DFT results

## cubic Al (space group Fm-3m), densely packed, square-faceted A step on the (111) facet, unreconstructed, one layer high
PBEsol results
remark: not checked against measurements; not converged with the slab's thickness or the k-mesh; not resolved from the numerical error
prefactor A of the repulsive energy per unit length A/w² between steps a distance w apart: 209 meV Å